Calculated properties

r2SCAN meta-GGA gives an O atom (bonded to 1 In and 2 Ga; 3.49 Å from the defect) at interstitial H (charge -1; as a hydroxyl; nearest metals In at 2.6 Å, Zn at 2.6 Å, Ga at 2.7 Å, In at 2.7 Å and In at 2.7 Å) in amorphous form of InGaZnO₄ (remark: not checked against measurements; a learned potential made the glass; metals trap two of the electrons, and in HSE06 such forms are almost never as stable as charge +1; without the cell's charged background, about 0.2 eV higher per unit of positive charge; with the core hole its sign may differ) an initial-state O 1s binding energy relative to the average for oxygen in the defect-free film of -0.50 eV and an O 1s BE shift (initial state only, same atom, defective minus pristine) of -0.02 eV.